First-principles data

* LiBiI$_4$(110) surface in Imma, #74, 9.4 Å slab: SevenNet-0 (machine-learned potential) surface energy γ 0.06 J m-2
* Lu$_2$Sc$_3$N$_5$(010) surface in Immm, #71, 9.2 Å slab: PBE average distance from each atom to its closest neighbor 2.222 Å, extent of the slab's atomic coordinates along the surface normal 6.915 Å, separation of the closest pair of atoms 2.184 Å
* Ca4OF6 in P42/nmc: SevenNet-0 (machine-learned potential) bulk modulus B 74 GPa
* Mg6S5Se in P3m1, As substituting for Se, 1 in 4: HSEsol (remark: doubtful) net μ$_{spin}$ per cell 1 μ_B, largest on-site spin moment 0.352 μ_B
* Ba$_2$SrZr$_2$Nb$_2$O$_{12}$ in R$\bar{3}$m, #166: SevenNet-l3i5 (machine-learned potential) formation enthalpy -2.98 eV/atom
* InSb-I(110) surface, 6.9 Å slab: PBE (remark: doubtful: the gap is so narrow that the bands may be crossed or inverted) calculated smallest valence-to-conduction band gap at the same k-point 0.828 eV [measured: bulk InSb (ZnS type, F-43m): band gap 0.17 eV (298 K)]
* WSe2, neutral W-on-Se antisite in a sheet, 36-atom cell, Se-rich: PBE formation enthalpy 7.90 eV
* YTaO4 in P21: HSE06 calculated band-gap energy 4.63 eV [measured: YTaO4 (phase not stated): optical gap 5.0 eV (luminescence excitation spectrum)]
* In$_4$Ga$_3$AlN$_8$ in P3m1, #156, Pb$_\text{In}$ center (site 2 of 4), 1/12 substitution: r2SCAN substitution energy E$_{sub}$ 2.36 eV
* CuPt-ordered In$_2$AsSb(11$\bar{2}$0) surface, 8.9 Å slab: PBE+D3(BJ) IP 4.59 eV
* NbC in I4/mmm, #139, neutral N$_\text{i}$ center, in-plane strain: +1.6% biaxial, plane: (001), cell size: 32 atoms, μ_C at the C-rich limit: PET-OMat-S (machine-learned potential) formation enthalpy 3.50 eV
* CsCl-type CoSi: PBE largest on-site spin moment 0.583 μ_B
* Co4Pd3 in C2/m, (100) surface, 15.6 Å film: r2SCAN net spin moment 1.25 μB per atom
* Hf$_2$NP(11$\bar{2}$0) surface in R$\bar{3}$m, #166, 6.8 Å slab: PBE calculated band-gap energy 0.00 eV
* Ti$_4$CN(100) surface in I$\bar{4}$m2, #119, 4.2 Å slab: PET-OMAD-S (machine-learned potential) surface energy γ 1.97 J m-2
* SnSbPS6 in R3: PBE+D3(BJ) lattice parameter a 6.219 Å, unit-cell edge length c 19.74 Å